Computed values

α-cristobalite SiO2(101) with 4.9 single silanols per nm², gain peak (mostly the antisymmetric C-H stretch of CH3 bonded to N; the lower in wavenumber of 2 such) in the infrared difference spectrum (after less before, reacting groups only, field normal to the surface, 20 cm-1 line width) of the step O-H* + HfCp(NMe2)3 → O-Hf(C5H5)(NMe2)2* + HNMe2, 1.6 nm² cell by r²SCAN+rVV10 (remark: such values missed their lab check in r2SCAN+rVV10; the product may have lower forms) => harmonic vibrational wavenumber ν̃ 2992 cm-1